Computed values

| Compound | Case | Method | Remark | Result |
|---|---|---|---|---|
| *CHOH → *CH + *OH on the Si-terminated (10-12) facet of NbSi2 | - | RPBE//rev-vdW-DF2 | the surface itself rearranges | reaction barrier measured from the adsorbed reactant 0.46 eV |
| elementary step CH3N(CH3)NH(ad) → N(CH3)2(ad) + NH(ad) on ε-TaN(10-11) terminated by N atoms | - | RPBE//rev-vdW-DF2 | - | reaction barrier measured from the adsorbed reactant 0.04 eV |
| surface reaction MoO(NH3)Cl(ads) → MoO(HCl)(NH2)(ads) on Mo/N-terminated β-Mo2N(001) | - | r2SCAN+rVV10//rev-vdW-DF2 | the same calculation in rev-vdW-DF2 missed its lab check; only an estimate, as no saddle converged | reaction barrier measured from the adsorbed reactant 2.85 eV |
| the reaction AlHF2* → AlHF* + F* on Al-terminated RuAl(100) | - | RPBE//rev-vdW-DF2 | - | reaction barrier measured from the adsorbed reactant 0.87 eV; transition-state energy relative to the gas-phase reactant -0.99 eV |
| the reaction cyclo[C(CHCH2)CHCHCHCH]* → cyclo[C(CHCH)CHCHCHCH]* + H* on Ir(111) | - | rev-vdW-DF2 | this method missed its lab check | reaction barrier measured from the adsorbed reactant 0.71 eV |
| Mo–ligand bond scission in Mo(CH3C(O)CC(CH3)O)(acac)* yielding Mo(acac)* + CH3C(O)CC(CH3)O* on Mo(110) | acac: acetylacetonate | rev-vdW-DF2 | this method missed its lab check; the barrier may be too low, as DFT didn't follow the whole path; the barrier may be far too high, as the path may not begin at the reactant's lowest pose; DFT didn't follow the whole path | reaction barrier measured from the adsorbed reactant 1.70 eV |
| Ta(CH3)2(a) → Ta(CH2)(CH3)(a) + H(a) on the Al-terminated (110) face of Al3Ta | - | optB88-vdW//rev-vdW-DF2 | the same calculation in rev-vdW-DF2 missed its lab check; the barrier may be too low, as DFT didn't follow the whole path | reaction barrier measured from the adsorbed reactant 0.65 eV |
| AlCl_ads → Al_ads + Cl_ads on the (111) surface of copper | - | rev-vdW-DF2 | this method missed its lab check | reaction barrier measured from the adsorbed reactant 0.94 eV; transition-state energy relative to the gas-phase reactant -1.19 eV |
| surface decomposition of CH2NH* to CH2N* + H* on the Al termination of θ-CuAl2(001) | - | rev-vdW-DF2 | this method missed its lab check | reaction barrier measured from the adsorbed reactant 1.38 eV; transition-state energy relative to the gas-phase reactant -1.16 eV |
| reaction SiCl2CH3* → SiClCH3* + Cl* on Ru/Si-terminated CsCl-type RuSi(110) | - | rev-vdW-DF2 | this method missed its lab check | reaction barrier measured from the adsorbed reactant 0.69 eV |
| SiH3Cl(a) → SiH3(a) + Cl(a) on the Si-terminated (10-12) face of TaSi2 | - | rev-vdW-DF2 | this method missed its lab check; it probably has a faster way to split | reaction barrier measured from the adsorbed reactant 0.25 eV; transition-state energy relative to the gas-phase reactant -0.71 eV |
| Mo(CO)4(a) → Mo(CO)3(a) + CO(a) at the Si-terminated MoSi2(112) surface, tetragonal polymorph | - | optB88-vdW//rev-vdW-DF2 | the same calculation in rev-vdW-DF2 missed its lab check | reaction barrier measured from the adsorbed reactant 0.94 eV |